Simulation summary

With rev-vdW-DF2, we obtain for the band of the Hf-C stretch of CH3 bonded to Hf (mixed with the torsion of OH bonded to Si; one mode per cell) at the reacting site after the step O-H* + Hf(MeCp)2Me(OMe) → O-Hf(MeCp)2Me* + MeOH on (101) surface of α-cristobalite SiO2 with 4.9 Q³ silanols/nm² (1.6 nm² cell) (remark: not checked against measurements; the product may have lower forms) an IIR per cell (E ⊥ surface) of 7.6 km/mol. With r2SCAN+rVV10, we obtain for the band of the bend of SiH bonded to three Si (2 modes per cell) at the reacting site after the step Ge2H6(g) → Ge2H5* + H* (at neighbouring atoms of two dimers in one row (bare Si and bare Ge)) on clean Si(001)-2×1 (2.4 nm² cell) (remark: not checked against measurements; the product may have lower forms) an IIR per cell (E ⊥ surface) of 0.1 km/mol.